Calculated properties

DFT-PBEsol gives the (010) face of In<sub>2</sub>GaP<sub>2</sub>As (space group No. 44) (18.4 Å thick film) a computed band gap of 0.77 eV.
DFT-PBE gives a thin film exposing the (001) face of Co<sub>2</sub>Pd (~12 Å slab cut parallel to the {110} planes of the cubic parent structure) a computed band gap of 0.00 eV.
DFT (LDA) predicts that ScBSe<sub>3</sub> (space group No. 119) (remark: doubtful: it includes the strain energy of another functional's geometry) has a formation energy of -0.70 eV/atom.
DFT-PBE predicts that the (11-20) surface of NaNbO3 (space group R3c) (11.0 Å film) (remark: doubtful: it includes the strain energy of another functional's geometry) has a surface energy of 0.84 J/m2.
B3LYP predicts that TiGeO<sub>4</sub> (space group No. 30) has a computed band gap of 4.40 eV.
LAK predicts that Mo<sub>2</sub>S<sub>2</sub>SeTe (space group No. 156) has a computed widest gap near the Fermi level of 0.551 eV and a computed gap between filled and empty levels of 0.551 eV.
DFT-PBEsol gives the (110) face of rutile GeO<sub>2</sub> (12.5 Å thick film) a surface energy of 1.01 J/m2.
DFT-r2SCAN gives a substitutional zinc impurity at the palladium site in IrPdSi<sub>2</sub> (space group No. 31) (Zn doping level: 25%) a density of states within about 0.4 eV of the Fermi level of 0.271 states/eV per atom.